Computed values

[r2SCAN+U] monoclinic PuU2Ba3O9 (space group C2/m): Ba 5p electron count per atom (filled states) = 5.9, centre of gravity of the occupied Ba 5p states with respect to the top of the valence band = -14.65 eV, U 6d electron count per atom (filled states) = 1.6, centre of gravity of the occupied U 6d states with respect to the top of the valence band = -5.96 eV, U 5f electron count per atom (filled states) = 2.7, centre of gravity of the occupied U 5f states with respect to the top of the valence band = -2.94 eV
[r²SCAN] monoclinic Al3Au2Ba (space group C2/m): Ba 5p electron count per atom (filled states) = 6.0, centroid of the occupied Ba 5p PDOS (EF = 0) = -13.53 eV, Au 5d electron count per atom (filled states) = 9.6, centroid of the occupied Au 5d PDOS (EF = 0) = -5.47 eV, Al 3p electron count per atom (filled states) = 2.4, centroid of the occupied Al 3p PDOS (EF = 0) = -3.35 eV
[r²SCAN] orthorhombic UKSbO6 (space group Ima2): K 3p electron count per atom (filled states) = 6.0, centre of gravity of the occupied K 3p states with respect to the top of the valence band = -11.80 eV, U 6d electron count per atom (filled states) = 1.7, centre of gravity of the occupied U 6d states with respect to the top of the valence band = -3.23 eV, U 5f electron count per atom (filled states) = 2.4, centre of gravity of the occupied U 5f states with respect to the top of the valence band = -2.00 eV
[r²SCAN] hexagonal Ni9Mg5P7 (space group P-6): Ni 3d electron count per atom (filled states) = 8.9, centroid of the occupied Ni 3d PDOS (EF = 0) = -2.45 eV, P 3p electron count per atom (filled states) = 4.3, centroid of the occupied P 3p PDOS (EF = 0) = -4.88 eV
[r²SCAN] hexagonal AgPt2Mg3Y3 (space group P-62m): Y 4d electron count per atom (filled states) = 2.2, centroid of the occupied Y 4d PDOS (EF = 0) = -2.20 eV, Pt 5d electron count per atom (filled states) = 9.1, centroid of the occupied Pt 5d PDOS (EF = 0) = -3.48 eV, Ag 4d electron count per atom (filled states) = 9.8, centroid of the occupied Ag 4d PDOS (EF = 0) = -5.61 eV
[r²SCAN] CsBa2(N3)5 (space group Pnma): Cs 5p electron count per atom (filled states) = 6.0, centre of gravity of the occupied Cs 5p states with respect to the top of the valence band = -7.18 eV, Ba 5p electron count per atom (filled states) = 6.0, centre of gravity of the occupied Ba 5p states with respect to the top of the valence band = -11.19 eV, N 2p electron count per atom (filled states) = 3.3, centre of gravity of the occupied N 2p states with respect to the top of the valence band = -4.07 eV
[r²SCAN] tetragonal Al4ScY5 (space group P4/mmm): Y 4d electron count per atom (filled states) = 2.2, centroid of the occupied Y 4d PDOS (EF = 0) = -1.84 eV, Sc 3d electron count per atom (filled states) = 1.7, centroid of the occupied Sc 3d PDOS (EF = 0) = -0.88 eV, Al 3p electron count per atom (filled states) = 2.2, centroid of the occupied Al 3p PDOS (EF = 0) = -2.15 eV
[r2SCAN+U] Li3Co(BO3)2 (space group P-1): Co 3d electron count per atom (filled states) = 6.8, centre of gravity of the occupied Co 3d states with respect to the top of the valence band = -4.48 eV, B 2p electron count per atom (filled states) = 1.0, centre of gravity of the occupied B 2p states with respect to the top of the valence band = -4.20 eV, O 2p electron count per atom (filled states) = 5.1, centre of gravity of the occupied O 2p states with respect to the top of the valence band = -2.64 eV
[r2SCAN+rVV10] monoclinic C40H26K2O8 (space group C2/c): K 3p electron count per atom (filled states) = 6.0, centre of gravity of the occupied K 3p states with respect to the top of the valence band = -11.86 eV, H 1s electron count per atom (filled states) = 0.7, centre of gravity of the occupied H 1s states with respect to the top of the valence band = -5.87 eV, C 2p electron count per atom (filled states) = 2.8, centre of gravity of the occupied C 2p states with respect to the top of the valence band = -4.75 eV
[r2SCAN+rVV10] monoclinic C15H10BrHgI2N3O (space group P21/m): Hg 5d electron count per atom (filled states) = 9.9, centre of gravity of the occupied Hg 5d states with respect to the top of the valence band = -6.41 eV, C 2p electron count per atom (filled states) = 2.6, centre of gravity of the occupied C 2p states with respect to the top of the valence band = -5.29 eV, O 2p electron count per atom (filled states) = 4.6, centre of gravity of the occupied O 2p states with respect to the top of the valence band = -3.45 eV
[r²SCAN] PdSnAs (space group P21/c): As 4s electron count per atom (filled states) = 1.7, centroid of the occupied As 4s PDOS (EF = 0) = -11.08 eV, As 4p electron count per atom (filled states) = 3.5, centroid of the occupied As 4p PDOS (EF = 0) = -3.33 eV
[r²SCAN] hexagonal Ni13La3B2 (space group P6/mmm): La 5d electron count per atom (filled states) = 2.5, centroid of the occupied La 5d PDOS (EF = 0) = -3.05 eV, La 4f electron count per atom (filled states) = 0.3, centroid of the occupied La 4f PDOS (EF = 0) = -2.02 eV, Ni 3d electron count per atom (filled states) = 8.8, centroid of the occupied Ni 3d PDOS (EF = 0) = -2.02 eV
[r2SCAN+rVV10] tetragonal BiScBa (space group I4/mmm): Bi 6p electron count per atom (filled states) = 4.5, centroid of the occupied Bi 6p PDOS (EF = 0) = -2.71 eV
[r²SCAN] rhombohedral ReBaLi3N3 (space group R-3): Ba 5p electron count per atom (filled states) = 5.9, centre of gravity of the occupied Ba 5p states with respect to the top of the valence band = -13.24 eV, Re 5d electron count per atom (filled states) = 5.0, centre of gravity of the occupied Re 5d states with respect to the top of the valence band = -4.59 eV, N 2p electron count per atom (filled states) = 4.4, centre of gravity of the occupied N 2p states with respect to the top of the valence band = -3.79 eV
[r2SCAN+rVV10] tetragonal NiZnCu2Te4 (space group I-42m): Te 5s electron count per atom (filled states) = 1.8, centroid of the occupied Te 5s PDOS (EF = 0) = -11.42 eV, Te 5p electron count per atom (filled states) = 4.6, centroid of the occupied Te 5p PDOS (EF = 0) = -2.93 eV
[r²SCAN] tetragonal Al4GaZn3La2 (space group P-4m2): Ga 4s electron count per atom (filled states) = 1.0, centroid of the occupied Ga 4s PDOS (EF = 0) = -7.13 eV, Ga 4p electron count per atom (filled states) = 2.4, centroid of the occupied Ga 4p PDOS (EF = 0) = -3.43 eV, Al 3p electron count per atom (filled states) = 2.5, centroid of the occupied Al 3p PDOS (EF = 0) = -2.98 eV